First-principles data

Calculations on Pd6GaTe (P4/mmm) with hybrid DFT (HSE06) yield a lowest optical phonon at the zone centre (negative if imaginary) of 43.17 cm⁻¹.
Calculations on TaSiC2 (P-4m2) with DFT (r2SCAN) (remark: without LO-TO splitting) yield a top optical phonon of 728 cm-1.
Calculations on Hf3InP (Cmcm) with v2-sregTM yield a density of states within about 0.2 eV of the Fermi level of 0.661 states/eV per atom.
Calculations on B2 GaCo (ε_[001] = +1.2%, uniaxial) with hybrid DFT (HSE06) yield a calculated band gap of 0.00 eV.
With DFT-PBEsol, we obtain for InCuIrTi (F-43m) (remark: without LO-TO splitting) a top optical phonon of 213 cm-1.
Calculations on MgPd5Al2 (I4/mmm) with PET-MAD-S 1.6 (machine-learned potential) (remark: without LO-TO splitting) yield a top optical phonon of 339 cm-1.
With DFT-PBEsol, we obtain for Ga3Al5N8 (Pm) (Pm order with 58% unlike pairs) an energy of formation of -1.18 eV/atom.
With rev-vdW-DF2, we obtain for As2SSe2 (C2/m) a mean electron mass of 0.13 m_e.